Computed values

When Sr2Ca2Sb2S [I4/mmm] (shear strain of +2.25% between the [001] and [110] directions) is calculated with GLLB-SC, the me* is 0.32 m0.
We ran GGA-PBEsol on Rb2MgMnF6 [Fm-3m] (moments aligned ferromagnetically) and found that its net magnetization is 0.50 μ_B/atom.
When C2Cl3N [P2_1/c] (under an applied pressure of 1.5 GPa) is calculated with r2SCAN+D3(BJ), the volume per atom is 18.5 Å³/atom.
When Pd2Ni3In2 [C2/m] is calculated with GGA-PBEsol, the incompressibility is 166 GPa.